[DFT-HSE06] MoIn2SbO8 (Cmmm), neutral vacant O site (next to 1 In, 1 Mo and 1 Sb), supercell size: 24 atoms, reference: pure elements (remark: not the ground state; doubtful): defect formation energy = 3.63 eV
[r2SCAN+D3(BJ)] Hf3PtSe8 (P-3m1), neutral vacant Pt site, supercell size: 48 atoms, reference: pure elements: defect formation energy = 4.24 eV
[PET-OMat-S+D3(BJ) (machine-learned potential)] Ga7AlAs7Sb (R3m), neutral vacant Ga site (site 2 of 7), supercell size: 48 atoms, reference: pure elements: defect formation energy = 1.13 eV
[DFT-HSE06] BaCuN (P4_2/mmc), neutral vacant Ba site, supercell size: 24 atoms, reference: pure elements (remark: doubtful: it includes the strain energy of another functional's geometry): defect formation energy = 4.49 eV
[DFT-PBEsol] La4SnSbSe2 (P2/m), neutral Sb vacancy, 32-atom cell, from the pure elements: defect formation energy = 3.33 eV
[PET-MAD-S 1.6 (machine-learned potential)] La4Si3 (I-43d), neutral vacant Si site, 28-atom supercell, La-rich conditions: defect formation energy = 0.17 eV
[DFT-r2SCAN] Y8GeSe3S3 (R-3m), neutral C interstitial, 30-atom cell, from the pure elements: defect formation energy = -1.28 eV
[DFT-PBEsol] K2YSbTe4 (P2/m), neutral vacant Y site, supercell size: 32 atoms, reference: pure elements: defect formation energy = 6.81 eV
[MACE-MPA-0 (machine-learned potential)] Y8SbAs3Te4 (R-3m), neutral Sb on the Y site (next to 3 As and 3 Te), supercell size: 32 atoms, reference: pure elements: defect formation energy = 3.37 eV
[DFT-PBEsol] Sr2NiCuAs2 (P-6m2), neutral vacant As site (next to 3 Ni), supercell size: 24 atoms, reference: pure elements: defect formation energy = 3.79 eV
[SCAN+rVV10] NaICl2 (R-3m), neutral I-on-Na antisite, 28-atom cell, from the pure elements (remark: doubtful: it includes the strain energy of another functional's geometry): defect formation energy = 4.59 eV
[DFT-HSE06] CaLaAgSe3 (P2_1/m), neutral vacant Ag site, supercell size: 24 atoms, reference: pure elements (remark: doubtful: it includes the strain energy of another functional's geometry): defect formation energy = 1.23 eV
[OFR2] CaPtPdAl2 (P4/nmm), neutral vacant Ca site, supercell size: 40 atoms, reference: pure elements (remark: doubtful: it includes the strain energy of another functional's geometry): defect formation energy = 3.17 eV
[GAM] Al5N4P (I-4m2), neutral vacant P site, supercell size: 50 atoms, reference: pure elements (remark: doubtful: it includes the strain energy of another functional's geometry): defect formation energy = -0.82 eV
[TM] NaAlPO4F (C2/c), neutral Al on the P site, supercell size: 48 atoms, reference: pure elements (remark: doubtful: it includes the strain energy of another functional's geometry): defect formation energy = 4.48 eV
[WC] Na2HOBr (P2_1/m), neutral vacant H site, supercell size: 30 atoms, reference: pure elements (remark: doubtful: it includes the strain energy of another functional's geometry): defect formation energy = 3.10 eV
[MACE-MPA-0 (machine-learned potential)] Li2MnZrSe4 (P2/m), neutral Mn on the Li site (site 1 of 2), supercell size: 32 atoms, reference: pure elements (remark: not the ground state): defect formation energy = 1.89 eV
[r2SCAN+D3(BJ)] Sn3Ge8Si (Cm), neutral Ge vacancy (site 8 of 8), 36-atom cell, from the pure elements: defect formation energy = 1.52 eV
[PET-MAD-S 1.6 (machine-learned potential)] PbBi2Po4 (R-3m), neutral Pb-on-Bi antisite, 28-atom cell, from the pure elements (remark: doubtful: it includes the strain energy of another functional's geometry): defect formation energy = -0.18 eV
[r2SCAN+SOC] Sn2PtSe6 (P-31m), neutral interstitial F atom, supercell size: 27 atoms, reference: pure elements (remark: doubtful: it includes the strain energy of another functional's geometry): defect formation energy = -0.80 eV
[r2SCAN+SOC] In4BiTe3 (I4/mmm), neutral vacant Te site (site 2 of 2), supercell size: 32 atoms, reference: pure elements (remark: doubtful: it includes the strain energy of another functional's geometry): defect formation energy = 1.64 eV
[DFT-r2SCAN] MgZn5O6 (P-4m2), neutral interstitial H atom, supercell size: 48 atoms, reference: pure elements: defect formation energy = 1.52 eV
[DFT-HSE06] MgAg5Zn2 (I4/mcm), neutral Zn on the Mg site, supercell size: 32 atoms, reference: pure elements (remark: doubtful: it includes the strain energy of another functional's geometry): defect formation energy = 0.27 eV
[DFT-r2SCAN] TaW2MoAs6 (Cm), neutral Ta on the W site (6-fold site), supercell size: 30 atoms, reference: pure elements: defect formation energy = -0.64 eV
[MACE-MPA-0 (machine-learned potential)] Zr2N2O (I4/mmm), neutral interstitial N, supercell size: 25 atoms, reference: pure elements: defect formation energy = 2.16 eV
[DFT-HSE06] Ba2Sr2Cu (P4/mmm), neutral interstitial Cu, supercell size: 30 atoms, reference: pure elements (remark: doubtful: it includes the strain energy of another functional's geometry): defect formation energy = 0.21 eV
[DFT-r2SCAN] Ba2LaFe3O9 (P-3m1), neutral vacant Fe site (site 2 of 2), supercell size: 45 atoms, reference: pure elements: defect formation energy = 4.22 eV
[PET-OMat-S (machine-learned potential)] Mg2HfTiN4 (P2/m), neutral Hf on the Ti site, supercell size: 32 atoms, reference: pure elements: defect formation energy = -0.64 eV
[DFT (LDA)] La2CuZn4Al3 (P-4m2), neutral Cu on the Al site (5-fold site), supercell size: 30 atoms, reference: pure elements (remark: doubtful: it includes the strain energy of another functional's geometry): defect formation energy = 0.78 eV
[DFT-HSE06] CsScS2 (R3m), neutral vacant S site (site 1 of 2), supercell size: 28 atoms, reference: pure elements (remark: doubtful: it includes the strain energy of another functional's geometry): defect formation energy = 4.81 eV
[optPBE-vdW] BaCu2GaS4 (I-42m), neutral Ga on the S site, supercell size: 32 atoms, reference: pure elements (remark: doubtful: it includes the strain energy of another functional's geometry): defect formation energy = 1.84 eV
[HSE06+D3(BJ)] Hf2NbS3Te3 (P3m1), neutral vacant Hf site (next to 6 S), supercell size: 36 atoms, reference: pure elements (remark: doubtful: it includes the strain energy of another functional's geometry): defect formation energy = 9.88 eV